Calculated properties

| Crystal | Case | Method | Remark | Minimum principal component of the elastic dipole tensor for q = 0 (positive = expansive) [eV] | Intermediate eigenvalue of the elastic dipole tensor in charge state 0 (positive for lattice expansion) [eV] | Maximum eigenvalue of the elastic dipole tensor Pij for q = 0 (positive = expansive) [eV] |
|---|---|---|---|---|---|---|
| corundum (alumina) | pair made of a chlorine dopant on an oxygen site and a zinc dopant on an aluminum site (ClO–ZnAl), lowest-energy configuration for each charge state | HSE06 | not checked against measurements | 18.2 | 25.7 | 34.0 |